Calculated properties

| compound | system | functional | remark | shortest O-Zr bond distance [Å] | longest O–Zr bond length [Å] | r(O_surf–W_ads) [Å] |
|---|---|---|---|---|---|---|
| hydroxylated monoclinic ZrO2(-111) surface (4.5 bridging OH/nm²) | surface O atom (bonded to 3 Zr, and to W of the adsorbate; 0.8 Å below the adsorbate-free surface's top heavy atom) beside intact adsorbed WF6, surface coverage 0.75 nm⁻² | r²SCAN+rVV10 | a bond of the surface opens | 2.31 | 2.40 | 1.96 |